Calculations on the reaction C2H5S* → C2H5* + S* at a full inhibitor layer of diethyl sulfide (bound by Et2S → C2H5S* + C2H5*; 2.6 per nm²) on bare Mo(110) surface (1.54 nm² cell) with r2SCAN+rVV10 (remark: this method missed its lab check on layers' densities and losses; other bonds change too; the products may lie far above their lowest places; the reference surface relaxed to a lower form) yield an energy change of reaction, with the products still adsorbed of -0.54 eV.
Calculations on the reaction Ru(cyclo[C(CH2CH2)CHCHCHCH])(dmpd)* → Ru(dmpd)* + cyclo[C(CH2CH2)CHCHCHCH]* on Ru(10-11) (dmpd: 2,4-dimethylpentadienyl) with RPBE//rev-vdW-DF2 (remark: this method puts whole depositions too far uphill) yield a reaction energy for separately adsorbed reactants and products of -0.28 eV.